First-principles data

Within PBEsol+SOC, CoPt8 (I4/mmm) is found to have an average DOS within approximately ±0.2 eV of the Fermi level of 1.386 states/eV per atom, a largest single-site spin moment (m_max) of 2.004 μ_B and a largest orbital moment magnitude on any atom of 0.045 μ_B.
Within HSEsol, the (100) surface of Ga2Al3O8 (C2/m) (13.5 Å film) is found to have an average DOS within approximately ±0.2 eV of the Fermi level of 0.390 states/eV per atom.